Computed values

DFT-HSE06 run on pyrite-type iridium(IV) oxide, As_Ir, 1 in 16 finished: energy of substitution = -0.99 eV
DFT-HSE06 run on HfZr₄N₄ (space group I4/m, no. 87), Ta_Hf, 1 in 4 (remark: doubtful: it includes the strain energy of another functional's geometry) finished: energy of substitution = 0.62 eV
MACE-MPA-0 (machine-learned potential) run on GdNbO4 (space group C2/c), Au substituting for Nb, 1 in 4 finished: energy of substitution = 11.49 eV
DFT-PBEsol run on YMnGe (space group Pnma, no. 62), Fe_Mn, 1 in 8 finished: energy of substitution = 0.00 eV
DFT-r2SCAN run on Hg4STe3 (space group P-4m2), Ag substituting for Hg (next to 4 Te), 1 in 16 finished: energy of substitution = 0.41 eV
SOGGA11 run on Sc₈Hf₂Zr (space group P1̄, no. 2), Ta_Sc (next to 2 Hf, 9 Sc and 1 Zr), 1 in 24 (remark: doubtful: it includes the strain energy of another functional's geometry) finished: energy of substitution = 0.48 eV
DFT-PBEsol run on Sr2Mg2SiGe (space group P4mm), Zn substituting for Mg, 1 in 8 finished: energy of substitution = 0.29 eV
optB88-vdW run on Hg2Zn4S3Se3 (space group P1), Al substituting for Zn (site 2 of 4), 1 in 8 (remark: doubtful: it includes the strain energy of another functional's geometry) finished: energy of substitution = 0.09 eV
DFT-HSE06 run on Ga5Al2As7 (space group Imm2), Ge substituting for Ga (site 3 of 3), 1 in 10 (remark: doubtful: it includes the strain energy of another functional's geometry) finished: energy of substitution = 1.80 eV
AM05 run on La3RhIn3Si2 (space group P31m), Pb substituting for In, 1 in 9 (remark: doubtful: it includes the strain energy of another functional's geometry) finished: energy of substitution = 0.53 eV
r²SCAN+D3(BJ) run on Si4CGe3 (space group Pmm2), N substituting for C, 1 in 4 (remark: doubtful: it includes the strain energy of another functional's geometry) finished: energy of substitution = -1.26 eV
SG4 run on LuBiO₃ (space group Cc, no. 9), Sb_Bi (3-fold site), 1 in 8 (remark: doubtful: it includes the strain energy of another functional's geometry) finished: energy of substitution = -0.23 eV
DFT-r2SCAN run on Al₂B₄N₅As (space group R3, no. 146), Ge_Al (site 2 of 2), 1 in 8 finished: energy of substitution = 5.30 eV
DFT (LDA) run on MgCd6ZnSe8 (space group P-42m), Sb substituting for Se (next to 3 Cd and 1 Mg), 1 in 16 (remark: doubtful: it includes the strain energy of another functional's geometry) finished: energy of substitution = 2.25 eV
r²SCAN+rVV10 run on Cu2GeS2Se (space group Imm2), Mg substituting for Cu, 1 in 10 finished: energy of substitution = -1.44 eV
rVV10 run on IrNiSe4 (space group C2/m), Cl substituting for Se (next to 2 Ir and 1 Ni), 1 in 24 finished: energy of substitution = -0.56 eV
DFT-HSE06 run on chalcopyrite copper thiogallate (space group I4̄2d, no. 122), Sb_Cu, 1 in 8 finished: energy of substitution = 3.58 eV
r²SCAN+D3(BJ)+SOC run on InGa₃P₃Sb (space group Pmm2, no. 25), Sn_Sb, 1 in 4 (remark: doubtful: it includes the strain energy of another functional's geometry) finished: energy of substitution = 0.46 eV
DFT-PBEsol run on Heusler LiNi₂Ge, Cu_Ni, 1 in 16 finished: energy of substitution = 0.42 eV
r²SCAN+rVV10+SOC run on GeSi5 (space group Pm), As substituting for Ge, 1 in 8 (remark: doubtful: it includes the strain energy of another functional's geometry) finished: energy of substitution = 0.47 eV
DFT-HSE06 run on CaCu₂O₃ (space group Pmmn, no. 59), Sb_Ca, 1 in 8 (remark: doubtful: the cells may differ in a second way, such as a distortion that only some of them made, so their differences needn't come from the stated change) finished: energy of substitution = 3.47 eV
DFT-r2SCAN run on LuCuAs₂ (space group P4/nmm, no. 129), Mn_Cu, 1 in 8 (remark: doubtful) finished: energy of substitution = -0.49 eV
DFT-r2SCAN run on ScZr₉In₂ (space group P4/mmm, no. 123), Pb_In, 1 in 4 finished: energy of substitution = 0.24 eV
DFT-HSE06 run on Ti₂Ru₃Ir₃Al₄ (space group Imm2, no. 44), Fe_Ir (next to 6 Al, 4 Ir, 2 Ru and 2 Ti), 1 in 6 finished: energy of substitution = 2.75 eV